Simulation summary

## Y2MgIn9 (P4/mmm)
r²SCAN results
bulk modulus: 55 GPa

## NaScSi2O6 (C2/c)
r²SCAN results
bulk modulus: 112 GPa